Simulation summary

[DFT (r2SCAN)] amorphous In-Ga-Zn oxide (In:Ga:Zn = 4:1:1), In atom (bonded to 6 O; 2.31 Å from the defect) at an O vacancy (charge +2; the missing O was bonded to 4 In; nearest metals In at 2.0 Å, In at 2.3 Å, In at 2.5 Å, In at 2.6 Å and In at 3.1 Å) (remark: such values missed their lab check, which had only other elements; a learned potential made the glass; includes a lasting rearrangement of the glass): ¹¹⁵In C_Q = 185 MHz, asymmetry parameter of the nuclear quadrupole interaction = 0.43
[HISS] ordered Hf0.5Zr0.5O2 (Pc), La_Zr-V_O associate, 1Hf+2Zr-coordinated O site (mean 2.11 Å), net spin polarization 1 μB in the 0 charge state and 0 μB in the -1 charge state (remark: such values missed their lab check): reorganization energy in charge state 0, from the optimized geometry of charge state -1 = 0.92 eV, dimensionless Huang–Rhys coupling constant S for the defect relaxing in charge state 0 from its charge -1 geometry = 22, effective vibrational quantum ħΩ at charge 0 along the generalized coordinate Q between charge states 0 and -1 = 33 meV, reorganization energy in charge state -1, from the optimized geometry of charge state 0 = 0.87 eV, dimensionless Huang–Rhys coupling constant S for the defect relaxing in charge state -1 from its charge 0 geometry = 22, effective vibrational quantum ħΩ at charge -1 along the generalized coordinate Q between charge states 0 and -1 = 32 meV
[hybrid DFT (HSE06)] sapphire (Al2O3), Ca_Al-Hf_Al associate, charge -1, spin 1/2, about C3 symmetry, nucleus: Al with 6 O at 1.81 to 2.01 Å, 2.9 Å from the atom with the most spin, mean of 3 alike: ²⁷Al quadrupolar coupling constant = 4.64 MHz, nuclear quadrupole coupling asymmetry η = 0.73, local spin population from Voronoi analysis = 0.003 electrons, PAW-sphere s spin population of the atom = 0.001 electrons, d-projected spin magnetization within the atom's PAW sphere = 0.001 electrons
[hybrid DFT (HSE06)] 4H-SiC (P63mc), S on C's site next to Ti on Si's site, 4H polytype, charge 0, spin 1, on the quasi-cubic site of C and the quasi-cubic site of Si, about C3v symmetry, nucleus: S with 3 Si at 2.16 to 2.17 Å and 1 Ti at 2.31 Å, part of the defect, 2.31 Å from the atom with the most spin (remark: the isotropic part lacks core polarization): isotropic component of the sulfur-33 hyperfine interaction = -13.6 MHz, b(³³S) [A∥ = a + 2b] = -0.04 MHz
[HSE06 on r2SCAN geometries] amorphous In-Ga oxide (In:Ga = 1:2), In atom (bonded to 6 O; 3.77 Å from the defect) at an O vacancy holding one H (charge +1; as H on metal; the missing O was bonded to 1 In and 3 Ga; nearest metals Ga at 1.9 Å, Ga at 1.9 Å, Ga at 2.4 Å, In at 2.7 Å and Ga at 3.2 Å) (remark: such values missed their lab check, which had only other elements; a learned potential made the glass): ¹¹⁵In C_Q = -114 MHz
[r2SCAN+rVV10] bare (-111) surface of monoclinic ZrO2, O atom (in C12H10Co2O6; bonded to C, and to Zr of the surface; O-C 1.15 Å, O-surface Zr 2.55 Å) of reacted dicobalt hexacarbonyl tert-butylacetylene (rearranged), coverage 0.75 × 10¹⁴ cm⁻² (remark: other products may be lower): height relative to the topmost heavy atom of the surface before adsorption = 1.1 angstrom
[DFT (r2SCAN)] amorphous In-Ga oxide (In:Ga = 1:1), O atom (bonded to 3 Ga at 1.88 to 1.94 Å), defect-free, quenched sample 5 (remark: such values missed their lab check; a learned potential made the glass): ¹⁷O quadrupolar coupling constant C_Q = 4.64 MHz, asymmetry parameter of the nuclear quadrupole interaction = 0.30
[DFT (r2SCAN)] zinc-blende GaP (F-43m), Ag_Ga center, ground-state configuration in each charge state (remark: the spin is unsure; not checked against measurements): (-1/0) CTL above the VBM = 0.30 eV, pressure derivative of the (0/-1) level position above the valence-band maximum = -1 meV/GPa, ∂(E_CBM − ε(0/-1))/∂P = -18 meV/GPa
[r2SCAN-D4//ωB97X-D3(BJ)] gas-phase dissociative ionization e⁻ + Ta(NtBu)(NMe2)3 → Ta(NtBu)(NMe2)2 + NMe2⁺ (rearranged) + 2 e⁻ (remark: not checked against measurements): thermodynamic threshold (T = 0 K) = 9.74 eV
[rev-vdW-DF2//r2SCAN+rVV10] initially bare Pd(111), after adsorbing 1.3 F per nm², 0.79 nm² cell (remark: its electronic state is in doubt; r2SCAN+rVV10 missed its lab check on level shifts; r2SCAN+rVV10's magnetism here may be an artefact): WF = 5.79 eV, modification-induced work function change, ΔΦ = 0.29 eV
[DFT (r2SCAN)] amorphous 3:1:1 indium-gallium-zinc oxide, In atom (bonded to 5 O; 2.74 Å from the defect) at interstitial H (charge +1; as a hydroxyl; nearest metals Zn at 2.4 Å, In at 2.6 Å, In at 2.7 Å, In at 2.8 Å and In at 3.4 Å) (remark: not checked against measurements; a learned potential made the glass; without the cell's charged background, about 0.2 eV higher per unit of positive charge; with the core hole its sign may differ): In 1s BE shift (initial state only) vs. mean In BE of the defect-free film = 0.39 eV, initial-state contribution to the In 1s binding energy shift, referenced to the same atom with no defect present = 0.11 eV
[DFT-PBEsol] Ni2Si (Pnma), Co2Si-type, b < a < c, uniaxial tension along [001], all other stress components relaxed: true stress at 1% tensile strain = 2.33 GPa, true stress at 2.5% tensile strain = 5.36 GPa, true stress at 5% tensile strain = 9.20 GPa, true stress at 7.5% tensile strain = 11.7 GPa, true stress at 10% tensile strain = 13.1 GPa, true stress at 12.5% tensile strain = 13.9 GPa
[rev-vdW-DF2] solid Sc(C5HMe4)3 (C5HMe4 has SMILES Cc1c(C)c(C)[cH-]c1C), molecular crystal, space group R-3, 2 formula units per primitive cell, hypothetical packing copied from the Lu analogue (remark: this method missed its lab check on differences between like compounds; this functional's sublimation energies depend on the pseudopotentials): ΔE_sub (static, no vibrations) = 151.8 kJ mol⁻¹, molar sublimation enthalpy Δ_subH_m(298 K) = 146.5 kJ mol⁻¹, E_coh (relative to isolated molecules at the in-crystal geometry) = 156.6 kJ mol⁻¹, negative of the monomer deformation energy in the crystal (−E_def) = -4.9 kJ mol⁻¹
[optB88-vdW//rev-vdW-DF2] ZrCl3* → ZrCl2* + Cl* step on Al-terminated D0₂₃-ZrAl3(110) (remark: the same calculation in rev-vdW-DF2 missed its lab check): reaction barrier measured from the adsorbed reactant = 0.39 eV
[r2SCAN on r2SCAN+rVV10 geometries] clean (0001) surface of ruthenium, Hf atom (bonded to H, 6 C and 2 Cl, and to 3 Ru of the surface) of intact adsorbed HfCp2Cl2, coverage 0.99 × 10¹⁴ cm⁻² (remark: partly dissociated, with a bond stretched by over 18%): ground-state q_Bader(Hf) = 1.93 e, Bader charge on Hf in the core-hole state, including the charge of the hole = 1.61 e, Bader electron gain ΔN of the adsorbate in response to core ionization (overestimates the transferred charge) = 1.11
[DFT (r2SCAN)] cubic Y2O3 (Ia-3), Be migration by the interstitial mechanism, path: the lowest for long-range travel, charge +2 (remark: a rival form or path lies close; not checked against measurements): lowest principal value of the elastic dipole difference, saddle point minus orientation-averaged ground state (positive = expansive) = -12.2 eV, middle eigenvalue of ΔP = P_saddle − ⟨P_ground state⟩, with ⟨ ⟩ the average over orientations (positive for lattice expansion) = -3.1 eV, maximum eigenvalue of the elastic dipole difference P_saddle − ⟨Pgs⟩, with ⟨ ⟩ the average over orientations (positive = expansive) = -1.3 eV